Simulation summary

Task: estimate the r2SCAN on HSE06 geometries result for the Fe-In pair (Fe$_{\mathrm{Ga}}$–In$_{\mathrm{Ga}}$) in gallium nitride (charge 0, spin 5/2, about Cs symmetry, nucleus: Ga with 4 N at 1.93 to 1.96 Å, 3.22 Å from the atom with the most spin, mean of 2 alike).
Answer: ⁶⁹Ga quadrupole coupling constant -3.96 MHz and Voronoi spin population of the atom 0.012 electrons

Q: What does HSE06 give for the C-Zn pair (C$_{\mathrm{O}}$–Zn$_{\mathrm{Ga}}$) in β-gallium oxide (charge 0, spin 1/2, on the Ga site with 4 O at a mean 1.84 Å and the O site with 3 Ga at a mean 1.87 Å, about C1 symmetry, nucleus: Ga with 4 O at 1.92 to 2.18 Å and 1 C at 2.00 Å, 2.0 Å from the atom with the most spin)?
A: The ⁶⁹Ga quadrupole coupling constant is -41.8 MHz, the asymmetry parameter of the electric-field-gradient (EFG) tensor is 0.52, the Voronoi spin population of the atom is 0.003 electrons, the s contribution to the site's PAW-sphere spin magnetisation is -0.004 electrons, the p-orbital spin population in the atom's PAW sphere is -0.001 electrons and the d-orbital spin population in the atom's PAW sphere is 0.005 electrons.